According to transition-state theory on optB88-vdW//r2SCAN+rVV10, the reaction Mo(CO)6 → Mo(CO)5* + CO at a full inhibitor layer of aniline (bound by aniline + OH* → C6H6N* + H2O; 4.5 per nm²), less one molecule per cell, on amorphous Al2O3 with 7.2×10¹⁴ OH/cm² (lateral cell area 1.11 nm², under 10 Pa of gas) (remark: not checked against measurements; no saddle was found; one patch of a glass that a learned potential made; the products lie above the transition state; the slab has a lower form; with estimated vibrations) has a log10 of net reaction events per site per second at 150 °C, disregarding competing reactions of -21.6, a log10 of net reaction events per site per second at 250 °C, disregarding competing reactions of -17.4 and a log10 of net reaction events per site per second at 350 °C, disregarding competing reactions of -14.6. At the DFT (r2SCAN) level, Mn impurity at the Sigma 11 (113) symmetric tilt boundary about [1-10] in fcc Ir (substitutional at an Ir site 2.3 Å from the GB plane, one solute per 0.86 nm²) (remark: this method missed its lab check) shows a segregation energy ΔE_seg from a bulk Ir substitutional site (negative if bound) of 0.01 eV. According to rev-vdW-DF2, the CoAl(110) slab with one Ru atom substituted at the Al site 4.1 Å below its Al/Co-terminated surface (remark: magnetic, but relaxed without spin) has a Ru height above the topmost atoms of the clean surface of -4.08 Å, an off-site displacement of Ru of 0.05 Å, a minimum Ru–Co interatomic distance of 2.45 Å, a minimum Ru–Al interatomic distance of 2.79 Å, a Bader charge on Ru of -0.61 e and a max. host atom displacement of 0.06 Å. According to DFT (r2SCAN), Ce_Si in alpha-trisilicon tetranitride in P31c (substitutional on Wyckoff letter c (multiplicity 6), nitrogen coordination number 4, mean neighbour distance 1.74 Å) (remark: this charge state isn't settled) has a QTAIM charge of the Ce atom with the defect in the +2 charge state of 2.15 e. At the HSE06 on r2SCAN geometries level, an In atom (bonded to 5 O; 2.54 Å from the defect) at an O vacancy (charge +2; the missing O was bonded to 3 In; nearest metals In at 2.5 Å, In at 2.5 Å, In at 2.5 Å, In at 3.3 Å and Zn at 3.4 Å) in amorphous multicomponent oxide with In, Ga and Zn cations in a mole ratio of 2:1:2 (remark: such values missed their lab check, which had only other elements; a learned potential made the glass; includes a lasting rearrangement of the glass) shows a ¹¹⁵In C_Q of 210 MHz. According to optB88-vdW//r2SCAN+rVV10, the reaction Ru(tmm)(CO)3 → C7H5O3Ru* + H* (by C-H scission; Ru(tmm)(CO)3 = tricarbonyl(trimethylenemethane)ruthenium) at a full inhibitor layer of ethanethiol (bound by EtSH → C2H5S* + ½ H2; 6.3 per nm²), less one molecule per cell, on clean ruthenium (0001) surface (1.57 nm² supercell) (remark: not checked against measurements; the inhibitors move aside, over an unknown barrier) has a ΔEr for forming the adsorbed products from the non-interacting reactants of 0.62 eV. According to ωB97X-D3(BJ), gaseous NbOF3⁺ (doublet, cation of: trifluorooxoniobium) has a r(Nb-O) of 1.870 Å, a center-to-ligand Nb-F separation of 1.791 Å, a smallest F–Nb–F valence angle of 107 degrees, a θ_max(F–Nb–F) of 113 degrees, a smallest angle subtended at niobium by its fluorine and oxygen neighbours of 108 degrees and a ∠(F–Nb–O)_max of 109 degrees. At the ωB97M-V//ωB97X-D3(BJ) level, the formation of the Hf(NCO)2⁺/NCO⁻ ion pair in electron collisions with free Hf(NCO)3 molecules (remark: not checked against measurements) shows a thermochemical threshold Eth(0 K) of 8.91 eV. According to LAK on r2SCAN geometries, a Ga atom (neighbours O at 1.84, 1.84 and 1.85 Å; nearest metal Ga at 2.98 Å; 1.76 Å from the defect) with the most spin in its sphere at an O vacancy (charge +1; the missing O was bonded to 2 Ga and 1 Zn; nearest metals Ga at 1.8 Å, Ga at 1.8 Å, Zn at 2.4 Å, Ga at 3.9 Å and In at 3.9 Å) in am-InGaZnO4 (remark: a learned potential made the glass; this form is never the stable one in HSE06) has a Ns↑ − Ns↓ in the atom's PAW sphere of 0.044 electrons, a p-orbital spin population in the atom's PAW sphere of 0.073 electrons and a d-projected spin population within the atomic PAW sphere of 0.011 electrons. At the HSE06 on r2SCAN+rVV10 geometries level, wurtzite AlN with 16.7% Gd on the cation sublattice ((0001)-oriented film at -2% biaxial strain, single Al40Gd8N48 special quasirandom structure) (remark: this method missed its lab check; 4f levels left out) shows a calculated band-gap energy (counting any defect levels) of 4.51 eV. According to ωB97M-V//ωB97X-D3(BJ), gaseous GaH(OtBu)⁺ (cation of: (tert-butoxo)hydridogallium) has a spin multiplicity of the ground state of 1. According to r2SCAN+rVV10, the reaction O-[C4H12NSi]* + Hf(MeCp)2Me2 → O-Hf(MeCp)2Me* + [C4H12NSi]Me (Hf(MeCp)2Me2 = dimethylbis(methylcyclopentadienyl)hafnium) at a full inhibitor layer of bis(dimethylamino)dimethylsilane (bound by SiMe2(NMe2)2 + H* → SiC4H12N* + C2H7N; 2.1 per nm²) on amorphous SiO2 with 4.1×10¹⁴ OH/cm² (1.45 nm² supercell) (remark: not checked against measurements; a higher saddle may lie on the way; from a constrained structure, not a true saddle; one patch of a glass that a learned potential made; the slab has a lower form) has a ΔETS (vs. separated reactants) of 1.86 eV and an activation barrier relative to the adsorbed state of 2.74 eV. According to DFT-LDA, ZB GaN containing 12.5% boron (cation basis) (no applied stress, one SQS realization with cell contents Ga42B6N48) (remark: not checked against measurements) has an a-axis length of 4.347 Å. At the DFT (r2SCAN) level, an O atom (neighbours Zn at 1.97 Å (which has 4 O), In at 2.12 Å (6 O), In at 2.20 Å (4 O), In at 2.39 Å (6 O); 3.05 Å from the defect) at an O vacancy (charge +1; the missing O was bonded to 2 In and 1 Zn; nearest metals In at 1.6 Å, Zn at 2.1 Å, In at 2.5 Å, In at 2.6 Å and Zn at 2.7 Å) in amorphous In-Zn oxide (In:Zn = 5:1) (remark: not checked against measurements; a learned potential made the glass; it may ionize in a larger cell; this form is never the stable one in HSE06) shows a ¹⁷O isotropic hyperfine coupling constant of -56.9 MHz, an oxygen-17 principal hyperfine parameter A of smallest magnitude of -43.8 MHz, an intermediate-magnitude principal value of the ¹⁷O hyperfine tensor of -44.0 MHz and a ¹⁷O hyperfine principal value (largest in magnitude) of -82.9 MHz. At the DFT (r2SCAN) level, an In atom (bonded to 6 O; 3.57 Å from the defect) at interstitial H (charge -1; as H on metal; nearest metals In at 1.8 Å, Zn at 2.3 Å, In at 2.8 Å, Zn at 3.0 Å and Zn at 3.1 Å) in amorphous In-Ga-Zn oxide (In:Ga:Zn = 4:2:3) (remark: such values missed their lab check, which had only other elements; a learned potential made the glass; usually not the lowest form at this charge) shows a ¹¹⁵In C_Q of -95 MHz and a quadrupole asymmetry parameter η of 0.78. At the LAK with a full core hole on r2SCAN geometries level, an O atom (neighbours Zn at 1.84 Å (which has 4 O), Zn at 1.97 Å (4 O), In at 2.05 Å (5 O)) in amorphous In-Ga-Zn oxide (In:Ga:Zn = 1:1:4) (defect-free, quenched sample 3, 1 eV broadening, energy scale calibrated to ZnO's measured peak) (remark: such values missed their lab check; a learned potential made the glass) shows an oxygen K-edge photoabsorption onset (defined by σ reaching 0.25 Mb) of 531.25 eV, an absorption-weighted mean photon energy ⟨E⟩ at the O K edge from 528 to 548 eV of 538.55 eV, an O K-edge XAS peak position (1st of 4 peaks) of 533.9 eV, an O K-edge photoabsorption peak location (no. 2 of 4) of 536.2 eV, a photon energy at the 3rd of 4 O K-edge absorption maxima of 538.7 eV and an oxygen K-edge absorption peak energy (4th of 4 peaks) of 544.9 eV.